Calculated properties

When Sc3Sb2Te (space group P63/mmc) is calculated with r²SCAN+rVV10, the shear modulus of elasticity is 42.9 GPa, the Young's modulus E is 107 GPa, the Poisson ratio (ν) is 0.25, the D_calc is 5.55 g/cm^3, the bulk modulus B is 71.7 GPa and the universal anisotropic index is 0.39.

When AgCuPtO4 (space group Imma) is calculated with r²SCAN+U, the spin polarisation P(E_F) is 84 %.

We ran DFT (r2SCAN) on SrNi2P4 (space group I4/mmm) and found that its mean imaginary part of the interband dielectric function from 800 to 2500 nm is 13.

We ran DFT (r2SCAN) on Yb(OH)3 (space group R-3) and found that its nearest-neighbour bond length d(O–H) is 0.98 Å and its nearest-neighbour bond length d(Yb–O) is 2.23 Å.

We ran DFT (r2SCAN) on Ho5Ga3 (space group P4/ncc) and found that its nearest-neighbour spacing d(Ga–Ga) is 2.61 Å and its nearest-neighbour bond length d(Ho–Ga) is 2.99 Å.

We ran r²SCAN+rVV10 on In2ZrNb2S6 (space group R32) and found that its Drude plasma energy ħΩ_p is 2.03 eV, its root mean square (RMS) electron velocity on the Fermi surface is 2.76 ×10⁵ m/s, its product of resistivity and mean free path is 36.6 ×10⁻¹⁶ Ω m², its lowest plasma frequency ω_p is 0.59 eV, its largest intraband plasma frequency is 2.46 eV and its ρλ product along the best axis is 25.3 ×10⁻¹⁶ Ω m².

When TlMoF6 (space group C2/m) is calculated with r²SCAN+U, the 2p-projected electron count per F site in the occupied bands is 5.5 and the occupied F 2p band centre relative to the VBM is -4.41 eV.

We ran r²SCAN+rVV10 on Rb4NiAs2 (space group R-3m) and found that its volume is 38.4 Å^3/atom.

We ran r²SCAN+rVV10 on C5H4BrClCuN (space group P2_1/c) and found that its principal component of the electric field gradient at the nitrogen site is -7.08 ×10²¹ V/m², its electric field gradient asymmetry η at the nitrogen nucleus is 0.25, its unsigned quadrupole coupling constant (QCC) of N is 3.50 MHz, its highest N NQR frequency is 2.84 MHz, its principal component of the electric field gradient at the copper site is -5.44 ×10²¹ V/m² and its electric field gradient asymmetry η at the copper nucleus is 0.50.

We ran DFT (r2SCAN) on EuCm(PO4)2 (space group I-4m2) and found that its distance to the convex hull is 7 meV per atom, its E_coh is 6.01 eV per atom, its D_calc is 6.37 g/cm^3, its net magnetic moment is 6.99 μB per formula unit and its formation energy E_f calculated with spin–orbit coupling (SOC) is -3.058 eV per atom.

We ran DFT (r2SCAN) on CoNi2Zn3 (space group Cmmm) and found that its 3d-projected electron count per Co site in the occupied bands is 7.9, its barycentre of the filled part of the Co 3d band referenced to the Fermi energy is -2.39 eV, its 3d-projected electron count per Ni site in the occupied bands is 9.1, its barycentre of the filled part of the Ni 3d band referenced to the Fermi energy is -1.81 eV, its 3d-projected electron count per Zn site in the occupied bands is 10 and its barycentre of the filled part of the Zn 3d band referenced to the Fermi energy is -7.50 eV.

We ran r²SCAN+rVV10 on C26H32N2O2 (space group P1) and found that its heat of formation is -0.12 eV per atom.

We ran r²SCAN shifted to the HSE06 gap on Mg(BH4)2 (space group P4_2nm) and found that its n(0) is 1.61, its ion-clamped dielectric constant is 2.59, its refractive index n (λ = 589 nm) is 1.63, its optical anisotropy Δn in the long-wavelength limit is 0.011, its 589 nm birefringence is 0.012 and its Abbe number V_d is 47.

When Sc5P4O (space group I4) is calculated with DFT (r2SCAN), the electronic DOS at the Fermi energy is 0.20 per eV per atom.

We ran DFT (r2SCAN) on Zr3Co (space group I-42m) and found that its mean net atomic charge of Zr from Bader analysis is 0.69 e and its mean net atomic charge of Co from Bader analysis is -2.08 e.

We ran DFT (r2SCAN) on Y2MgIr2 (space group Immm) and found that its mean net atomic charge of Y from Bader analysis is 1.65 e, its mean net atomic charge of Mg from Bader analysis is 1.47 e and its mean net atomic charge of Ir from Bader analysis is -2.39 e.